DFT results

formula & system & functional & remark & defect level (0/-1) above E_V of a-In₂O₃ [eV] \\
\hline
defect complex of an indium vacancy and an added hydrogen atom near the a-HfO₂/a-In₂O₃ heterointerface & z = 3.0 Å into amorphous In₂O₃, with z = 0 at interface 1 & r2SCAN & one site in one model; a metastable level in HSE06; the glass itself may hold the carrier; includes a wider rearrangement of the stack; the same calculation in HSE06 missed its lab check & 0.18 \\